Computed values

1. A7 antimony, +1.12% shear strain between [1-100] and [0001]: HSE lowest optical phonon at the zone centre (negative if imaginary) 128.0 cm⁻¹
2. LaReSi<sub>2</sub> (Cmcm), on the lattice of LaMnSi2: r²SCAN lowest optical phonon at the zone centre (negative if imaginary) 75.28 cm⁻¹
3. Ac<sub>2</sub>SeSBr<sub>2</sub> (P-4m2), +1.5% biaxial strain in the (001) plane: r²SCAN+D3(BJ) lowest optical phonon at the zone centre (negative if imaginary) 55.06 cm⁻¹, mean electronic relative permittivity 4.590, long-wavelength refractive index (mean over directions) 2.143, birefringence (extraordinary less ordinary index) -0.110
4. Mg<sub>4</sub>CdTe<sub>5</sub> (I-4m2): PET-OMAD-S (machine-learned potential) lowest optical phonon at the zone centre (negative if imaginary) 28.88 cm⁻¹
5. CoRh<sub>2</sub>Ir (I-4m2): SevenNet-l3i5 (machine-learned potential) lowest optical phonon at the zone centre (negative if imaginary) 92.42 cm⁻¹
6. ZrPtSn (P-62m): GGA-PBEsol lowest optical phonon at the zone centre (negative if imaginary) -62.34 cm⁻¹
7. 4H-silicon carbide (P6<sub>3</sub>mc): GGA-PBEsol lowest optical phonon at the zone centre (negative if imaginary) 187.8 cm⁻¹
8. Cu<sub>3</sub>VSe<sub>3</sub>Te (R3m), on the lattice of Cu3VS3Te: GGA-PBEsol lowest optical phonon at the zone centre (negative if imaginary) 64.16 cm⁻¹
9. Si<sub>5</sub>C<sub>3</sub> (R3m), +1% uniaxial strain along [0001]: GGA-PBEsol lowest optical phonon at the zone centre (negative if imaginary) 81.43 cm⁻¹
10. BaCo<sub>2</sub>F<sub>6</sub> (P-31m), +2.4% uniaxial strain along [11-20], other dimensions held: HSE lowest optical phonon at the zone centre (negative if imaginary) 85.85 cm⁻¹
11. ScAt<sub>3</sub> (Cmcm): r²SCAN+D3(BJ) lowest optical phonon at the zone centre (negative if imaginary) 18.73 cm⁻¹
12. Ca2AlNO2 (Cmc21): r²SCAN+D3(BJ) lowest optical phonon at the zone centre (negative if imaginary) 101.4 cm⁻¹, mean electronic relative permittivity 3.594, long-wavelength refractive index (mean over directions) 1.896
13. HfIrCu (Cmcm), +1.6% biaxial strain in the (010) plane: PET-OMat-S (machine-learned potential) lowest optical phonon at the zone centre (negative if imaginary) 82.51 cm⁻¹
14. Li<sub>2</sub>CdSiSe<sub>4</sub> (I-4): PET-MAD-S 1.6 (machine-learned potential) lowest optical phonon at the zone centre (negative if imaginary) 59.65 cm⁻¹
15. Ti<sub>2</sub>Ru<sub>3</sub>Bi<sub>2</sub> (R3m), on the lattice of Ti2Ru3Sb2: PET-MAD-S 1.6 (machine-learned potential) lowest optical phonon at the zone centre (negative if imaginary) 94.78 cm⁻¹
16. B11 TiAg, +2.4% uniaxial strain along [110]: r²SCAN lowest optical phonon at the zone centre (negative if imaginary) 87.44 cm⁻¹
17. Na<sub>8</sub>SF<sub>6</sub> (R-3), on the lattice of Ag8SF6: HSE lowest optical phonon at the zone centre (negative if imaginary) 61.77 cm⁻¹
18. Zr2TaSiC4 (P3m1), +1.5% biaxial strain in the (11-20) plane: MACE-MPA-0 (machine-learned potential) lowest optical phonon at the zone centre (negative if imaginary) 60.16 cm⁻¹
19. HfZrO4 (Cmmm), at 6 GPa: r²SCAN lowest optical phonon at the zone centre (negative if imaginary) 92.36 cm⁻¹, mean lattice thermal conductivity at 300 K 22.64 W/(m K), mean lattice thermal conductivity at 300 K with a single isotope of each element 22.88 W/(m K)
20. MgHfCoGa (F-43m): SevenNet-l3i5 (machine-learned potential) lowest optical phonon at the zone centre (negative if imaginary) 41.90 cm⁻¹
21. Zr<sub>2</sub>TiS<sub>3</sub>Se<sub>3</sub> (R3): rVV10 lowest optical phonon at the zone centre (negative if imaginary) 61.70 cm⁻¹
22. HfTa<sub>2</sub>WO<sub>10</sub> (P4), on the lattice of HfV2WO10: GGA-PBEsol lowest optical phonon at the zone centre (negative if imaginary) 23.25 cm⁻¹
23. tungsten thiotetrachloride (P-1), at 1.5 GPa: rVV10 lowest optical phonon at the zone centre (negative if imaginary) 53.77 cm⁻¹
24. KLaSnF<sub>6</sub> (P3): r²SCAN lowest optical phonon at the zone centre (negative if imaginary) 48.01 cm⁻¹, mean electronic relative permittivity 2.747, long-wavelength refractive index (mean over directions) 1.657, birefringence (extraordinary less ordinary index) 0.033
25. In3Ga3AlP7 (R3m): r²SCAN lowest optical phonon at the zone centre (negative if imaginary) 37.02 cm⁻¹, mean lattice thermal conductivity at 300 K 33.35 W/(m K), lattice thermal conductivity across the c axis at 300 K 38.25 W/(m K), lattice thermal conductivity along the c axis at 300 K 23.55 W/(m K), mean lattice thermal conductivity at 300 K with a single isotope of each element 33.98 W/(m K)
26. Pb<sub>2</sub>CdSn<sub>2</sub>S<sub>5</sub> (R-3m), +0.75% biaxial strain in the (0001) plane: PET-MAD-S 1.6 (machine-learned potential) lowest optical phonon at the zone centre (negative if imaginary) 18.42 cm⁻¹
27. CdZn3Se4 (R3m), -2.4% biaxial strain in the (11-20) plane: r²SCAN lowest optical phonon at the zone centre (negative if imaginary) 30.74 cm⁻¹
28. K<sub>2</sub>Ba<sub>2</sub>BiSb (P-4m2), -0.75% biaxial strain in the (100) plane: GGA-PBEsol lowest optical phonon at the zone centre (negative if imaginary) 28.71 cm⁻¹
29. Mg<sub>5</sub>PdIn (P4/mmm): HSE lowest optical phonon at the zone centre (negative if imaginary) 95.24 cm⁻¹
30. cubic rubidium magnesium chloride, +1% biaxial strain in the (110) plane, other dimensions held: PET-OMAD-S+D3(BJ) (machine-learned potential) lowest optical phonon at the zone centre (negative if imaginary) 67.92 cm⁻¹
31. aluminum diboride (P6/mmm), +2.4% uniaxial strain along [11-20], other dimensions held: HSE lowest optical phonon at the zone centre (negative if imaginary) 269.7 cm⁻¹
32. Zn<sub>2</sub>CuAl (Cmmm): PET-OMat-S (machine-learned potential) lowest optical phonon at the zone centre (negative if imaginary) 93.46 cm⁻¹